r2SCAN+rVV10 gives the reaction SnH4(g) → SnH3* + H* (dissociative adsorption) at two bonded surface atoms (bare Si and bare Si) on otherwise H-terminated Si(110) (1.25 nm² surface cell) a Sn-Si distance at the transition state (a bond that the reaction forms) of 3.21 Å, a H-Si distance at the transition state (a bond that the reaction forms) of 1.62 Å, a Sn-H distance at the transition state (a bond that the reaction breaks) of 1.94 Å and a lower bound on the transition state's imaginary frequency of 75 cm-1.